Computed values

Compound; Symmetry; System; Functional; Remark; Result
the gas-phase dissociative electron attachment e⁻ + HfF2Cl2 → HfFCl2 + F⁻; -; -; ωB97M-V//ωB97X-D3(BJ); not checked against measurements; minimum energy thermochemically required for the reaction at 0 K 3.55 eV
Cl-terminated Ge(110); -; "reaction GeH4(g) + Cl* → H* + GeH3Cl(g) (exchange with a surface group; the two bonds swap partners) at a surface Ge atom, A = 1.36 nm² per surface cell"; RPBE//r2SCAN+rVV10; "not checked against measurements; includes a rearrangement after desorption; includes the strain of a crowded layer"; energy of desorption of the gaseous product -2.37 eV
antipolar orthorhombic (Pbca) ZrO2 with Ce on 6.25% of the cation sites, with the dopants filling adjacent cation planes in turn, normal to the polar phase's c axis; -; Zr30Ce2O64 periodic cell, no epitaxial constraint, relaxed lattice; HSE06 on r2SCAN+rVV10 geometries; not checked against measurements; "HOMO energy relative to the polar Pca2_1 phase, anion-aligned -0.12 eV; CBM relative to the polar Pca21 phase's CBM, anion-aligned -0.02 eV"
4-layer stack of WSi2N4 in AbBcBbA BcCaCcB CaAbAaC AbBcBbA stacking; -; anion positions in capital letters, lowest atomic plane first; rev-vdW-DF2; not checked against measurements; "a (constrained to the monolayer lattice constant aML) 2.909 Å; binding energy per pair of adjacent layers 23.63 meV Å⁻²; electrostatic potential difference (vacuum above minus vacuum below) 419.7 mV; out-of-plane polarization P_2D (positive upward) 3.716 pC/m"
hexagonal gallium(III) phosphide; P63mc, no. 186; slip by 1/3[-12-10] on the (10-10) plane, interlayer distance across the slip plane: 2.22 Å; LDA on r2SCAN geometries; not checked against measurements; unstable stacking fault energy γ_usf with in-plane relaxation also allowed 1374 mJ/m²
gaseous Sn(OMe); -; name: methoxotin; r2SCAN-D4//ωB97X-D3(BJ); not checked against measurements; "ionization energy without geometry relaxation 6.81 eV; adiabatic ionization potential 6.48 eV; vertical EA 0.91 eV; adiabatic electron affinity (AEA) 1.06 eV; VDE of the anion 1.13 eV"
amorphous In-Zn oxide (In:Zn = 2:1); -; "O atom (bonded to 2 In and 2 Zn; to 2 In and 1 Zn without the defect; 3.91 Å from the defect) at interstitial H (charge +1; as a hydroxyl; nearest metals Zn at 2.4 Å, In at 2.7 Å, In at 2.7 Å, Zn at 2.8 Å and In at 2.9 Å)"; HSE06 on r2SCAN geometries; "such values missed their lab check; a learned potential made the glass; includes a lasting rearrangement of the glass; the sign means little, as η is near 1"; ¹⁷O C_Q -1.55 MHz
clean Si-Co-Si trilayer-terminated CoSi2(111); -; N atom (bonded to 2 C and Zr) of intact adsorbed Zr(NMe2)4, adsorbed at a surface density of 0.91 × 10¹⁴ per cm²; r2SCAN on r2SCAN+rVV10 geometries; the hole is probably overscreened in this small cell; "Bader charge of N with the core hole (hole charge included) -1.19 e; Bader electron gain ΔN of the adsorbate in response to core ionization (overestimates the transferred charge) 0.70"
gaseous NbH; -; name: niobium monohydride; ωB97M-V without VV10//ωB97X-D3(BJ); -; magnitude of the dipole moment 2.58 D
reaction Al(C2H5)2(dmap)* → Al(C2H5)2* + dmap* on Al/Ni-terminated NiAl(110); -; dmap: 1-dimethylamino-2-propoxide; harmonic transition-state theory on rev-vdW-DF2; this method missed its lab check on barriers; "log10 of the forward rate constant in s⁻¹ at 200 °C 4.7; log10 of the forward rate constant in s⁻¹ at 300 °C 6.2; log10 of the forward rate constant in s⁻¹ at 400 °C 7.3; log10 of the site-normalized backward rate constant in s⁻¹ at unit coverages, 300 °C 8.4; log10 of the probability of reaction per surface impingement from the gas at 300 °C 0.0"
non-crystalline In-Zn oxide of metal composition In:Zn = 1:3; -; "Zn atom (bonded to 5 O; 2.57 Å from the defect) at interstitial H (charge +1; as a hydroxyl; nearest metals Zn at 2.3 Å, Zn at 2.4 Å, Zn at 2.4 Å, Zn at 2.6 Å and Zn at 2.6 Å)"; DFT (r2SCAN); "such values missed their lab check; a learned potential made the glass"; "⁶⁷Zn quadrupole coupling constant (C_Q) -26.4 MHz; asymmetry parameter η of the electric field gradient tensor 0.84"
PH3 adsorbate on a clean NiSi(010) substrate, space group Pnma (No. 62, standard setting), b shortest; -; coverage 0.89 per nm², reacted: split into PH2 (on Si) and H (on Si), 1 P-H bond opened; rev-vdW-DF2; "not checked against measurements; the thin slab distorts; the surface is metastable, as it has a lower form; other products may be lower"; reactive adsorption energy E_ads vs. gas-phase adsorbate (more negative = stronger binding) -1.67 eV
Si(100)-(2×1):H,OH (one of each per dimer, OH at the same end of every dimer in a row); -; band of the Si-O stretch of OH bonded to Si (one mode per cell) at the reacting site before the step O-H* + MoO2Cl2 → O-MoO2Cl* + HCl, in-plane cell area of 1.2 nm²; r2SCAN+rVV10; -; "vibrational frequency in the harmonic approximation 811 1/cm; harmonic frequency ω of the deuterated analog (D for H) 820 1/cm"
heavily indium-doped 3C-SiC (F-43m) with 1.56% carbon-site substitution (7.6×10²⁰ cm⁻³); -; neutral dopants in a periodic supercell, undoped r2SCAN lattice parameters, without SOC; TASK on r2SCAN geometries; not checked against measurements; "dopant-induced shift ΔE of the lowest-lying sublevel of the majority-spin valence-band edge -0.121 eV; spectral weight of the lowest majority-spin VBM-derived level 87 %; dopant-induced shift ΔE of the second-lowest sublevel of the majority-spin valence-band edge 1.652 eV; majority-spin spectral weight carried by the second-lowest level arising from the splitting of the valence band maximum (VBM) 8 %"
gas-phase dissociative electron attachment e⁻ + TaCl4(NHMe) → TaCl4⁻ + NHMe; -; -; ωB97M-V//ωB97X-D3(BJ); "not checked against measurements; a ground state's spin is unsure"; minimum energy thermochemically required for the reaction at 0 K 1.44 eV
hydroxylated (-111)-oriented monoclinic HfO2 surface with 2.3 × 10¹⁴ terminal and 2.3 × 10¹⁴ bridging OH per cm²; -; band of the O-H stretch of hydrogen-bonded OH bonded to two Hf (one mode per cell) at the reacting site after the step OH* + EtSH → SEt* + H2O, in-plane cell area of 1.3 nm²; r2SCAN+rVV10; "such values missed their lab check in r2SCAN+rVV10; the product may have lower forms; rough for a hydrogen-bonded group"; Morse-corrected vibrational frequency 2984 1/cm
gas-phase ion-pair formation e⁻ + SiH2(OEt)2 → SiH2(OEt)⁻ + OEt⁺ (rearranged) + e⁻; -; -; CCSD(T)//ωB97X-D3(BJ); not checked against measurements; minimum energy thermochemically required for the reaction at 0 K 10.09 eV
reaction Ru(dmbd)* → Ru(CH3C(CH2)C(CH2)CH2)* + H* on Ru(10-15); -; dmbd: 2,3-dimethylbutadiene; rev-vdW-DF2; "this method missed its lab check; the barrier may be too low, as DFT didn't follow the whole path"; activation energy from the adsorbed reactant 0.38 eV
gas-phase reaction Ti(iBu)Cl3 → TiHCl3 + Me2C=CH2; -; -; transition-state theory on CCSD(T)//PBE0-D3(BJ); "not checked against measurements; the saddle lies below the separated products"; "log10 of the first-order rate coefficient at the high-pressure limit, in s⁻¹, at 200 °C 0.2; log10 of the first-order rate coefficient at the high-pressure limit, in s⁻¹, at 300 °C 2.5; log10 of the first-order rate coefficient at the high-pressure limit, in s⁻¹, at 400 °C 4.1"
F⁻ formation from gas-phase SnF2(NH2)⁻ by neutral loss of SnF(NH2); -; -; ωB97M-V//ωB97X-D3(BJ); not checked against measurements; reaction energy for dissociation at 0 K 2.81 eV
bare Cu(111); -; "reaction [C4H9S]* + Hf(NMe2)4 → NMe2* + [C4H9S]Hf(NMe2)3 (Hf(NMe2)4 = tetrakis(dimethylamido)hafnium) at a full inhibitor layer of butanethiol (bound by BuSH → C4H9S* + ½ H2; 6.1 per nm²), less one molecule per cell,, 1.48 nm² cell, gas at 10 Pa"; transition-state theory on rev-vdW-DF2//r2SCAN+rVV10; "not checked against measurements; a surface atom is drawn up, over an unknown barrier; an inhibitor lifts off the surface, over an unknown barrier; from a constrained structure, not a true saddle; with estimated vibrations"; log10 of the surface reaction rate constant relative to the adsorbed state, k in s⁻¹, T = 250 °C -21.9
amorphous SiO2 with 4.1 Si-CH3 per nm²; -; "surface Si atom (bonded to 3 O, and to Cl of the adsorbate; 1.2 Å below the adsorbate-free surface's top heavy atom) beside reacted Cl2 (split into CH3Cl (with CH3 from the slab, with no bond to the surface) and Cl (on Si)), coverage 0.69 per nm²"; r2SCAN+rVV10; "one small patch, and a learned potential made the glass; other products may be lower"; "shortest Si-O bond distance 1.62 Å; longest Si–O bond 1.63 Å; distance from surface Si to the bonded Cl atom of the adsorbate 2.02 Å"
amorphous Si3N4 with 4.3 NH2 and 4.3 NH per nm²; -; "MoCl5 adsorbed on a full inhibitor layer of acetylacetone (enol) (bound by Hacac + NH2* → C5H7O2* + NH3; 3.4 per nm²), less one molecule per cell,, 1.16 nm² cell"; transition-state theory on optB88-vdW//r2SCAN+rVV10; "not checked against measurements; one patch of a glass that a learned potential made; the slab has a lower form; with estimated vibrations"; "Arrhenius desorption activation energy of the intact molecule at 400 °C 1.55 eV; decadic logarithm of the molecular desorption rate constant in s⁻¹ at 250 °C 4.1; decadic logarithm of the molecular desorption rate constant in s⁻¹ at 400 °C 7.5; decadic logarithm of the molecular desorption rate constant in s⁻¹ at 550 °C 9.6"
gas-phase dissociative electron attachment e⁻ + HfCpMe3 → HfMe3⁻ + Cp; -; -; B2GP-PLYP-D3(BJ)//ωB97X-D3(BJ); not checked against measurements; minimum energy thermochemically required for the reaction at 0 K 4.36 eV